Simulation summary

DFT-HSE06 gives BaRhGe<sub>3</sub>(100) (No. 107) (4.5 Å film) a density of states within about 0.2 eV of the Fermi level of 0.513 states/eV per atom.
DFT-HSE06 gives ZrTiGe<sub>2</sub>O<sub>8</sub> (No. 82) a formation energy of -2.47 eV/atom.
DFT-PBEsol predicts that the point defect Vac<sub>Ga</sub><sup>×</sup> in BaZnGa (No. 187) (24-atom cell) has a density of states within about 0.4 eV of the Fermi level of 0.823 states/eV per atom.
DFT-PBEsol predicts that ThP<sub>2</sub>S<sub>6</sub>(101) (No. 84) (11.3 Å film) has a calculated smallest direct gap of 2.017 eV.